| Formula | Case | Method | Remark | Change in specific resistance relative to the clean grain boundary [fΩ m²] | Resistance-area product [fΩ m²] | Average probability of electron reflection [%] | G/A (Landauer) [×10¹⁵ S/m²] |
|---|---|---|---|---|---|---|---|
| W substituting for Al at the Σ9 (221)[1-10] symmetric tilt grain boundary in CsCl-type RuAl | 1.25 solute atoms per nm² | r²SCAN + Landauer transport | this method missed its lab check on pure metals' clean boundaries; the solute hardly binds there; the solute's site lies off the boundary plane; may not be converged | 0.11 | 0.960 | 57.0 | 0.5931 |
| Cl at the Σ11(113)[1-10] STGB in bcc W | interstitial site, solute coverage 1.0 atoms/nm² | PBEsol + Landauer transport | the same calculation in r2SCAN missed its lab check on pure metals' clean boundaries; may not be converged | 0.12 | 1.36 | 56.2 | 0.4131 |
| Cu at the Σ5 (001) twist grain boundary in fcc Ir | substituting for Ir, 1.35 solute atoms per nm² | r²SCAN + Landauer transport | this method missed its lab check on pure metals' clean boundaries; may not be converged | 0.062 | 0.666 | 57.4 | 0.8626 |
| Co impurity at the fcc Rh Σ9 (114)[1-10] symmetric tilt GB | taking the place of rhodium atoms, 3.26 solute atoms per square nanometre | r²SCAN + Landauer transport | this method missed its lab check on pure metals' clean boundaries; the functionals differ widely on the added resistance; what a magnetic solute adds depends strongly on the functional; may not be converged | 0.064 | 0.473 | 52.8 | 1.116 |